{"formula": "amorphous Ga-Zn oxide (Ga:Zn = 1:2)", "case": "O atom (bonded to 1 Ga and 2 Zn; 3.78 Å from the defect) at an O vacancy holding one H (charge +1; as H on metal; the missing O was bonded to 1 Ga and 3 Zn; nearest metals Ga at 1.8 Å, Zn at 2.0 Å, Zn at 2.3 Å, Zn at 3.1 Å and Ga at 3.4 Å)", "xc": "LAK on r²SCAN geometries", "remark": "such values missed their lab check; a learned potential made the glass; includes a lasting rearrangement of the glass", "quadrupole coupling C_Q of ¹⁷O [MHz]": 4.10}